| Compound | Symmetry | System | Theory | N(E) within ~0.4 eV of E$_F$ [states/eV per atom] | Maximum spin magnetic moment on a single atom [Bohr magnetons] | Energy relative to the ferromagnetically initialized state [meV per Fe atom] |
|---|---|---|---|---|---|---|
| PtPd3Fe4 | I4/mmm | spins alternating (001) planes | GGA-PBEsol | 0.995 | 2.887 | 51.30 |